| formula | symmetry | functional | remark | result |
|---|---|---|---|---|
| Na3Cl | P4/mmm | r2SCAN+rVV10 | - | unscreened plasma energy of free electrons 3.93 eV; least unscreened plasma energy over polarisations 1.43 eV; lowest plasmon 3.56 eV; interband onset 0.73 eV; width of clear window above plasmon 4.89 eV; plasmonic quality −ε1/ε2 at 633 nm 0.61 |
| Ga2CoTa | P4/mmm | r²SCAN | - | volume 13.9 Å³/atom |
| Sc2LaS4 | Cmcm | r²SCAN | metallic, and in good metals electrons carry most of the heat | bulk over shear modulus 1.84; longitudinal sound speed 6.04 km/s; transverse sound speed 3.40 km/s; mean sound speed 3.78 km/s; Debye temperature 406 K; minimum lattice thermal conductivity 0.93 W/(m K) |
| Lu(CH3ON)2(HCO2)3 | C2 | r²SCAN | - | formation energy -1.05 eV/atom |
| RbTl3(SeO4)2 | P-3m1 | r²SCAN | - | calculated band gap 3.74 eV |
| Cr2CoRbO8 | P-1 | r2SCAN+U | - | electrons per atom (filled shells, Rb 4p) 6.0; band centre from the valence band top (filled shells, Rb 4p) -8.64 eV; electrons per atom (filled shells, Co 3d) 7.1; band centre from the valence band top (filled shells, Co 3d) -2.27 eV; electrons per atom (filled shells, Cr 3d) 3.9; band centre from the valence band top (filled shells, Cr 3d) -3.95 eV |
| ZnNb3N | Cmcm | r²SCAN | - | resistivity times mean free path along worst axis 23.0 ×10⁻¹⁶ Ω m² |
| Ta2Sr6O11 | P1 | HSE | - | calculated band gap 5.23 eV |